Calculated properties

harmonic transition-state theory on rev-vdW-DF2 gives H$_{2}$* → 2 H* on Cp-precovered Ir(211) (2.2 Cp/nm²) (surface cell area 1.82 nm²) (remark: this method missed its lab check on clean surfaces' barriers; it may split as it lands; the saddle is mainly another motion than the bond's breaking) a log10 k$_{fwd}$ (s⁻¹) at 200 °C of 11.0, a log10 k$_{fwd}$ (s⁻¹) at 300 °C of 11.2 and a log10 k$_{fwd}$ (s⁻¹) at 400 °C of 11.3.
harmonic transition-state theory on RPBE//rev-vdW-DF2 predicts that the surface step SiH$_{3}$CH$_{3}$* → CH$_{3}$* + SiH$_{3}$* on Si-terminated tetragonal MoSi$_{2}$(112) with a preadsorbed I coverage of 5.6 nm⁻² (surface cell area 1.24 nm²) (remark: the surface itself rearranges; the barrier may be far too high, as the path may not begin at the reactant's lowest pose; the layer rearranges into a higher form than its reference, and a lower one may exist; the search may have missed a lower arrangement of the layer; the reactant is unbound in this method, so this means little) has a log10 k$_{fwd}$ (s⁻¹) at 200 °C of -22.4, a log10 k$_{fwd}$ (s⁻¹) at 300 °C of -16.6 and a log10 k$_{fwd}$ (s⁻¹) at 400 °C of -12.4.
harmonic transition-state theory on optB88-vdW//rev-vdW-DF2 gives the reaction Ru(CH2CHCHCH2)(PhEt)* → Ru(cyclo[C(CH2CH2)CHCHCHCHCH])(CH2CHCHCH2)* + H* on Ru(10-15) precovered with 11.8 H per nm² (1.69 nm² cell, PhEt: ethylbenzene) (remark: the same calculation in rev-vdW-DF2 missed its lab check on clean surfaces' barriers; an adsorbate's ring lies on the surface, and has nearly left its metal; may be too fast, as any rise to the separated fragments isn't counted) a log10 k$_{fwd}$ (s⁻¹) at 200 °C of 0.2, a log10 k$_{fwd}$ (s⁻¹) at 300 °C of 2.2 and a log10 k$_{fwd}$ (s⁻¹) at 400 °C of 3.7.
harmonic transition-state theory on rev-vdW-DF2 predicts that the reaction Rh(acac)(cod)* → Rh(acac)* + cod* on Rh(111) precovered with 7.6 O per nm² (1.57 nm² cell, acac: acetylacetonate, cod: 1,5-cyclooctadiene) (remark: this method missed its lab check on clean surfaces' barriers; the layer rearranges into a higher form than its reference, and a lower one may exist; the layer has a lower arrangement that the search missed; the search may have missed a lower arrangement of the layer; only an estimate, as no saddle converged; may be too fast, as any rise to the separated fragments isn't counted) has a log10 k$_{fwd}$ (s⁻¹) at 200 °C of -1.0, a log10 k$_{fwd}$ (s⁻¹) at 300 °C of 1.6 and a log10 k$_{fwd}$ (s⁻¹) at 400 °C of 3.4.
harmonic transition-state theory on r2SCAN+rVV10//rev-vdW-DF2 gives Ni(PF$_{3}$)$_{2}$* → Ni(PF$_{3}$)* + PF$_{3}$* over Ni-terminated δ-Ni$_{2}$Si (100) (b < a < c) (remark: the same calculation in rev-vdW-DF2 missed its lab check on barriers; no saddle, as the path falls straight to the products) a log10 k$_{fwd}$ (s⁻¹) at 200 °C of 13.0, a log10 k$_{fwd}$ (s⁻¹) at 300 °C of 13.0, a log10 k$_{fwd}$ (s⁻¹) at 400 °C of 12.8 and a log10 k$_{b}$ (s⁻¹ per site, unit coverages) at 300 °C of 5.7.
harmonic transition-state theory on optB88-vdW//rev-vdW-DF2 predicts that HCl* decomposition into Cl* + H* on aluminum/rhodium-terminated RhAl(110) with 8.9 oxygen atoms per nm² already adsorbed (surface cell area 1.01 nm²) (remark: the same calculation in rev-vdW-DF2 missed its lab check on clean surfaces' barriers; the surface itself rearranges; an adsorbed state may be short-lived; only a state on top of the layer, and a chemisorbed one may have been missed; the saddle has no imaginary mode on a rigid slab; may include a further rebuilding of the surface) has a log10 k$_{fwd}$ (s⁻¹) at 200 °C of 12.0, a log10 k$_{fwd}$ (s⁻¹) at 300 °C of 12.0 and a log10 k$_{fwd}$ (s⁻¹) at 400 °C of 12.0.
harmonic transition-state theory on r2SCAN+rVV10//rev-vdW-DF2 predicts that *MoCl$_{5}$ → *MoCl$_{4}$ + *Cl on NH*-precovered Mo(321), 10.8 NH* nm⁻² (surface cell area 1.11 nm²) (remark: the same calculation in rev-vdW-DF2 missed its lab check on clean surfaces' barriers; the layer rearranges into a higher form than its reference, and a lower one may exist; the saddle has no imaginary mode on a rigid slab; may be too fast, as any rise to the separated fragments isn't counted) has a log10 k$_{fwd}$ (s⁻¹) at 200 °C of 10.7, a log10 k$_{fwd}$ (s⁻¹) at 300 °C of 11.0 and a log10 k$_{fwd}$ (s⁻¹) at 400 °C of 11.3.
harmonic transition-state theory on r2SCAN+rVV10//rev-vdW-DF2 predicts that the reaction Ru(acac)2(CO)2* → Ru(acac)2(CO)* + CO* on Al-terminated RuAl(100) precovered with 2.5 CH3 per nm² (1.61 nm² cell, acac: acetylacetonate) (remark: the same calculation in rev-vdW-DF2 missed its lab check on clean surfaces' barriers; may be too fast, as any rise to the separated fragments isn't counted) has a log10 k$_{fwd}$ (s⁻¹) at 200 °C of 3.0, a log10 k$_{fwd}$ (s⁻¹) at 300 °C of 4.7 and a log10 k$_{fwd}$ (s⁻¹) at 400 °C of 5.9.
harmonic transition-state theory on optB88-vdW//rev-vdW-DF2 predicts that CH$_{3}$N* → CH$_{3}$* + N* on the Al-terminated D0₂₃ ZrAl$_{3}$(110) surface (remark: the same calculation in rev-vdW-DF2 missed its lab check on barriers) has a log10 k$_{fwd}$ (s⁻¹) at 200 °C of -2.0, a log10 k$_{fwd}$ (s⁻¹) at 300 °C of 0.9, a log10 k$_{fwd}$ (s⁻¹) at 400 °C of 2.9 and a log10 k$_{b}$ (s⁻¹ per site, unit coverages) at 300 °C of -3.7.
harmonic transition-state theory on optB88-vdW//rev-vdW-DF2 predicts that the reaction cyclo[CH(SiH3)CHCHCHCH]* → (Cp)* + SiH3* on Si-terminated HfSi(210) (axes b < c < a) (remark: the same calculation in rev-vdW-DF2 missed its lab check on barriers) has a log10 k$_{fwd}$ (s⁻¹) at 200 °C of 9.1, a log10 k$_{fwd}$ (s⁻¹) at 300 °C of 9.9, a log10 k$_{fwd}$ (s⁻¹) at 400 °C of 10.4, a log10 k$_{b}$ (s⁻¹ per site, unit coverages) at 300 °C of 4.3 and a log10 of the fraction of gas-phase collisions with the surface that lead to reaction at 300 °C of 0.0.
harmonic transition-state theory on optB88-vdW//rev-vdW-DF2 predicts that the HCl* to Cl* + H* step over Si-terminated Mo$_{3}$Si(110) pre-covered by C at 8.9 per nm² (surface cell area 1.35 nm²) (remark: the same calculation in rev-vdW-DF2 missed its lab check on clean surfaces' barriers; the surface itself rearranges; may include a further rebuilding of the surface) has a log10 k$_{fwd}$ (s⁻¹) at 200 °C of 10.5, a log10 k$_{fwd}$ (s⁻¹) at 300 °C of 10.8, a log10 k$_{fwd}$ (s⁻¹) at 400 °C of 11.0 and a log10 k$_{b}$ (s⁻¹ per site, unit coverages) at 300 °C of -3.7.
harmonic transition-state theory on optB88-vdW//rev-vdW-DF2 predicts that the reaction Co(acac)2* → Co(CH3C(O)CHC(CH2)O)(acac)* + H* on Co/Si-terminated CoSi(100) precovered with 3.8 I per nm² (1.56 nm² cell, acac: acetylacetonate) (remark: the same calculation in rev-vdW-DF2 missed its lab check on clean surfaces' barriers; a pose with a barely broken bond is lower; an adsorbed state may be short-lived; the barrier may be too high, as the path starts above the reactants' lowest state; the search may have missed a lower arrangement of the layer; may be too fast, as any rise to the separated fragments isn't counted) has a log10 k$_{fwd}$ (s⁻¹) at 200 °C of -1.2, a log10 k$_{fwd}$ (s⁻¹) at 300 °C of 1.1 and a log10 k$_{fwd}$ (s⁻¹) at 400 °C of 2.7.
harmonic transition-state theory on rev-vdW-DF2 gives the reaction Al(C2H5)2Cl* → Al(C2H5)2* + Cl* on Al-terminated NiAl(100) (remark: this method missed its lab check on barriers) a log10 k$_{fwd}$ (s⁻¹) at 200 °C of 11.2, a log10 k$_{fwd}$ (s⁻¹) at 300 °C of 11.5, a log10 k$_{fwd}$ (s⁻¹) at 400 °C of 11.6, a log10 k$_{b}$ (s⁻¹ per site, unit coverages) at 300 °C of 8.8 and a log10 of the fraction of gas-phase collisions with the surface that lead to reaction at 300 °C of 0.0.
harmonic transition-state theory on optB88-vdW//rev-vdW-DF2 predicts that the reaction Ni(CH2CHCH2)(Cp)* → Ni(CH2CHCH)(Cp)* + H* on Ni/Si-terminated NiSi(111) precovered with 2.6 N(CH3)2 per nm² (surface cell area 1.16 nm²) (remark: the same calculation in rev-vdW-DF2 missed its lab check on clean surfaces' barriers; the layer rearranges into a higher form than its reference, and a lower one may exist; the barrier may be too low, as DFT didn't follow the whole path; may be too fast, as any rise to the separated fragments isn't counted) has a log10 k$_{fwd}$ (s⁻¹) at 200 °C of 1.1, a log10 k$_{fwd}$ (s⁻¹) at 300 °C of 3.3 and a log10 k$_{fwd}$ (s⁻¹) at 400 °C of 4.7.
harmonic transition-state theory on r2SCAN+rVV10//rev-vdW-DF2 gives the splitting of surface-bound NH$_{3}$ into surface-bound NH$_{2}$ and H on the Al/Co-terminated (110) face of CoAl already carrying 6.6 AlCl adsorbates per square nanometer (surface cell area 0.91 nm²) (remark: the same calculation in rev-vdW-DF2 missed its lab check on clean surfaces' barriers; the slab's lower magnetic state isn't used) a log10 k$_{fwd}$ (s⁻¹) at 200 °C of 2.9, a log10 k$_{fwd}$ (s⁻¹) at 300 °C of 4.5, a log10 k$_{fwd}$ (s⁻¹) at 400 °C of 5.7 and a log10 k$_{b}$ (s⁻¹ per site, unit coverages) at 300 °C of 1.2.
harmonic transition-state theory on RPBE//rev-vdW-DF2 predicts that CH$_{3}$CH(CH$_{3}$)OH(a) → CH$_{3}$CH(CH$_{2}$)OH(a) + H(a) on the Pt(111) facet (remark: the reactant is unbound in this method, so this means little) has a log10 k$_{fwd}$ (s⁻¹) at 200 °C of 2.1, a log10 k$_{fwd}$ (s⁻¹) at 300 °C of 3.8 and a log10 k$_{fwd}$ (s⁻¹) at 400 °C of 5.1.
harmonic transition-state theory on rev-vdW-DF2 predicts that the reaction HfCp2(NH)* → HfCp2N* + H* on Hf/N-terminated HfN(100) (remark: this method missed its lab check on barriers; an adsorbate's ring lies on the surface, and has nearly left its metal) has a log10 k$_{fwd}$ (s⁻¹) at 200 °C of -5.1, a log10 k$_{fwd}$ (s⁻¹) at 300 °C of -2.0, a log10 k$_{fwd}$ (s⁻¹) at 400 °C of 0.2 and a log10 k$_{b}$ (s⁻¹ per site, unit coverages) at 300 °C of -0.5.
harmonic transition-state theory on optB88-vdW//rev-vdW-DF2 predicts that the surface step Al(CH$_{3}$CH(CH$_{2}$)CH$_{3}$)(Cp)* → Al(Cp)* + CH$_{3}$CH(CH$_{2}$)CH$_{3}$* on the Al-terminated Ni$_{2}$Al$_{3}$(10-11) surface (remark: the same calculation in rev-vdW-DF2 missed its lab check on barriers) has a log10 k$_{fwd}$ (s⁻¹) at 200 °C of 7.5, a log10 k$_{fwd}$ (s⁻¹) at 300 °C of 8.5, a log10 k$_{fwd}$ (s⁻¹) at 400 °C of 9.2 and a log10 k$_{b}$ (s⁻¹ per site, unit coverages) at 300 °C of 3.9.
harmonic transition-state theory on RPBE//rev-vdW-DF2 gives Mo(C$_{6}$H$_{6}$)* → Mo* + C$_{6}$H$_{6}$* on the Si-terminated (110) surface of Mo$_{5}$Si$_{3}$ (remark: only an estimate, as no saddle converged) a log10 k$_{fwd}$ (s⁻¹) at 200 °C of -15.3, a log10 k$_{fwd}$ (s⁻¹) at 300 °C of -10.4 and a log10 k$_{fwd}$ (s⁻¹) at 400 °C of -6.9.
harmonic transition-state theory on optB88-vdW//rev-vdW-DF2 predicts that the reaction SiF4* → SiF3* + F* on Si-terminated tetragonal WSi2(112) precovered with 9.6 F per nm² (1.24 nm² cell) (remark: the same calculation in rev-vdW-DF2 missed its lab check on clean surfaces' barriers; the surface itself rearranges; may include a further rebuilding of the surface) has a log10 k$_{fwd}$ (s⁻¹) at 200 °C of -12.4, a log10 k$_{fwd}$ (s⁻¹) at 300 °C of -8.2, a log10 k$_{fwd}$ (s⁻¹) at 400 °C of -5.3 and a log10 of the reactive uptake coefficient at 300 °C, excluding site blocking by the layer of -19.6.
harmonic transition-state theory on rev-vdW-DF2 gives *CH$_{3}$CCH → *CH$_{3}$CC + *H on the Si/Ti-terminated Ti$_{5}$Si$_{3}$(0001) facet (remark: this method missed its lab check on barriers; the program warned about an electronic state) a log10 k$_{fwd}$ (s⁻¹) at 200 °C of 3.0, a log10 k$_{fwd}$ (s⁻¹) at 300 °C of 4.9, a log10 k$_{fwd}$ (s⁻¹) at 400 °C of 6.3, a log10 k$_{b}$ (s⁻¹ per site, unit coverages) at 300 °C of -1.2 and a log10 of the fraction of gas-phase collisions with the surface that lead to reaction at 300 °C of 0.0.
harmonic transition-state theory on RPBE//rev-vdW-DF2 predicts that the reaction Ti(CH3)Cl3* → TiCl3* + CH3* on Al-terminated γ-TiAl(110) precovered with 8.8 H per nm² (surface cell area 1.37 nm²) (remark: may be too fast, as any rise to the separated fragments isn't counted) has a log10 k$_{fwd}$ (s⁻¹) at 200 °C of 6.0, a log10 k$_{fwd}$ (s⁻¹) at 300 °C of 7.4, a log10 k$_{fwd}$ (s⁻¹) at 400 °C of 8.3 and a log10 of the reactive uptake coefficient at 300 °C, excluding site blocking by the layer of -0.3.